NbWO5 in I4mm / DFT (PBEsol) / formation energy per atom: -2.25 eV per atom
C5Ge in P3m1 / HSE06@PBE / theoretical smallest valence-to-conduction band gap at the same k-point: 3.764 eV